With TASK, we obtain for O vacancy with 2 added H atoms near the amorphous La₂O₃/amorphous SiO₂ interface (a-La₂O₃ side of interface 1, d = 1.8 Å) (remark: one site in one model; the passivant doesn't stay bonded at the defect; the defect moves or rebonds away from this site; includes a wider rearrangement of the stack; an unsure charge correction; its depth differs with its charge; the same calculation in HSE06 missed its lab check) a thermodynamic charge-state transition energy (+4/+2) measured from the valence band top of amorphous La₂O₃ of 2.14 eV. With r²SCAN, we obtain for interstitial hydrogen near the interface between amorphous La₂O₃ and the underlying amorphous HfO₂ (host a-HfO₂, depth from interface 1: 2.6 Å, bonded neighbors: 1 O at q = +1, 1 Hf and 2 La at q = -1) (remark: one site in one model; not converged with the cell's size; its depth differs with its charge; the same calculation in HSE06 missed its lab check) a thermodynamic charge-state transition energy (+1/-1) measured from the valence band top of amorphous La₂O₃ of 2.14 eV.